Computed values

freestanding (100)-oriented nonpolar Pbcn ZrO2 thin film with a thickness of 6 cation layers, orientation given for a 5.0 × 5.6 × 5.2 Å bulk cell, each surface with 1 NH in place of 1 O per 29 Å²
functional: r2SCAN+rVV10
remark: not checked against measurements; the Pbcn crystal isn't quite a minimum; it may have no barrier to the lower form; only metastable
average nearest-neighbour bond length in cation plane 1 counted inwards from the surface (mean of upper and lower faces): 2.072 angstrom
average nearest-neighbour bond length in cation plane 2 counted inwards from the surface (mean of upper and lower faces): 2.151 angstrom
average nearest-neighbour bond length in cation plane 3 counted inwards from the surface (mean of upper and lower faces): 2.113 angstrom